Compound; System; Theory; Remark; Result
additional molybdenum atom in the amorphous La₂Si₂O₇ matrix; charge +5, Fermi level at mid-gap, mean over cells' lowest sites; HSE06 on r2SCAN geometries; "not checked against measurements; a learned potential made the glass"; solution energy relative to a free Mo atom -5.22 eV
H₂PO₄⁻-mediated Si–O bond scission in the SiO₂ model cluster Si(OSiH₃)₂(OH)-OH in water; 3 further explicit waters, etchant at 1 mol/L, an alternative to the lowest path found, associative path; PBE0-D3(BJ)/SMD//B3LYP-D4; this method missed its lab check; Δ‡G at 25 °C (greatest increase from the reactants or any preceding local minimum) 50.0 kJ/mol